First-principles data

When an In atom (bonded to 4 O and 1 H; to 5 O without the defect; 1.92 Å from the defect) at an O vacancy holding one H (charge +1; as H on metal; the missing O was bonded to 2 In and 1 Ga; nearest metals In at 2.0 Å, In at 2.2 Å, Ga at 2.9 Å, Ga at 3.1 Å and Zn at 3.2 Å) in amorphous InGaZnO4 with a low mass density of 5.53 g cm⁻³ is calculated with HSE06 on r²SCAN geometries (remark: such values missed their lab check, which had only other elements; a learned potential made the glass), the quadrupole coupling C_Q of ¹¹⁵In is 249 MHz.